Computed values

When orthorhombic Mg2Cd2ZnSe5 (space group Imm2, #44) is calculated with PBEsol, the lowest optical phonon at the zone centre (negative if imaginary) is 32.78 cm⁻¹, the onset of strong absorption (10 per μm) is 2.772 eV, the reflectance at 589 nm is 22.91 %, the refractive index at 589 nm is 2.799, the extinction coefficient at 589 nm is 0.301 and the refractive index at 193 nm is 2.042.
When monoclinic Sr2Mg2ZnIn3Si4 (space group Cm, #8) is calculated with PET-OMat-S (machine-learned potential), the lowest optical phonon at the zone centre (negative if imaginary) is 45.22 cm⁻¹.
When hexagonal U2NiAgSn2 (space group P-6m2, #187) is calculated with PET-OMat-S (machine-learned potential), the lowest optical phonon at the zone centre (negative if imaginary) is 70.49 cm⁻¹.
We ran PBEsol on orthorhombic MnGa2SbO8 (space group Cmmm, #65) and found that its lowest optical phonon at the zone centre (negative if imaginary) is 127.5 cm⁻¹.
When FeCo2Zn (space group Fm-3m) is calculated with SevenNet-0 (machine-learned potential), the lowest optical phonon at the zone centre (negative if imaginary) is 162.7 cm⁻¹.
We ran PET-OMat-S (machine-learned potential) on tetragonal TaCoNi2Al4 (space group P4/mmm, #123) and found that its lowest optical phonon at the zone centre (negative if imaginary) is 82.08 cm⁻¹.
When CdB2GeO6 (space group R-3) is calculated with MACE-MPA-0 (machine-learned potential), the lowest optical phonon at the zone centre (negative if imaginary) is 134.2 cm⁻¹.
We ran PBEsol on orthorhombic Cd3Be2Se4Te (space group Imm2, #44) and found that its lowest optical phonon at the zone centre (negative if imaginary) is 26.09 cm⁻¹.
When orthorhombic InGa4Sb2As3 (space group Imm2, #44) is calculated with PET-OMat-S (machine-learned potential), the lowest optical phonon at the zone centre (negative if imaginary) is 38.50 cm⁻¹.
We ran PET-MAD-S 1.6 (machine-learned potential) on AgCuSe (space group P63/mmc) and found that its lowest optical phonon at the zone centre (negative if imaginary) is -26.36 cm⁻¹.
When tetragonal Ca2Ir4ZnPb3 (space group P-4m2, #115) is calculated with PET-OMAD-S (machine-learned potential), the lowest optical phonon at the zone centre (negative if imaginary) is 22.23 cm⁻¹.
We ran rVV10 on triclinic C18H10Cl2O2S2 (space group P-1, #2) and found that its lowest optical phonon at the zone centre (negative if imaginary) is 58.14 cm⁻¹.